monoclinic GaRh₆Fe (No. 12)
functional: r2SCAN
bulk resistivity times mean free path along the axis where the product is largest: 22.9 ×10⁻¹⁶ Ω m²

monoclinic PuNp₂Ca₃N₆ (No. 12)
functional: r2SCAN
bulk resistivity times mean free path along the axis where the product is largest: 218 ×10⁻¹⁶ Ω m²
spin polarization of the current: 100 %

orthorhombic Cu₂BSe₃ (No. 36)
functional: r2SCAN
bulk resistivity times mean free path along the axis where the product is largest: 34.3 ×10⁻¹⁶ Ω m²

orthorhombic InAu₁₄Pt (No. 38)
functional: r2SCAN
bulk resistivity times mean free path along the axis where the product is largest: 15.5 ×10⁻¹⁶ Ω m²